{"compound": "K2PtH6", "space_group": "Fm-3m", "system": "+2.4% biaxial strain in the (110) plane", "method": "PET-OMat-S (machine-learned potential)", "volume per atom [Å^3/atom]": 15.9}
{"compound": "Ta3SbO10", "space_group": "Pm", "method": "MACE-MPA-0 (machine-learned potential)", "remark": "doubtful; without LO-TO splitting", "highest optical phonon frequency at Γ [1/cm]": 901}